Calculated properties

Formula	Case	Theory	Remark	Result
bare CoSi2(111), ending in a Si-Co-Si trilayer	MoO2Cl2 adsorbed on a full inhibitor layer of butanethiol (bound by BuSH → C4H9S* + H*; 3.6 per nm²), less one molecule per cell,, 1.10 nm² cell	r2SCAN+rVV10	-	shortest distance from the molecule's O to the surface's Co 2.01 Å; shortest distance from the molecule's Mo to the surface's Si 2.51 Å; shortest distance from the molecule's O to the surface's Si 1.66 Å; height of the precursor's Mo above the undisturbed layer's top heavy atom -4.0 Å; net Bader charge of the adsorbed molecule -1.43 e
wurtzite CoO(0001) with 5.7 bridging OH per nm² (a model of cobalt's native oxide)	H2O adsorbed on a full inhibitor layer of (dimethylamino)trimethylsilane (bound by SiMe3(NMe2) + H* → SiC3H9* + C2H7N; 2.8 per nm²), 1.40 nm² cell	r2SCAN+rVV10	includes a rearrangement of the surface	shortest distance from the molecule's O to the surface's Co 2.02 Å; shortest distance from the molecule's H to the surface's O 1.61 Å; elongation of the molecule's most stretched O-H bond on adsorption 5 %; net Bader charge of the adsorbed molecule 0.00 e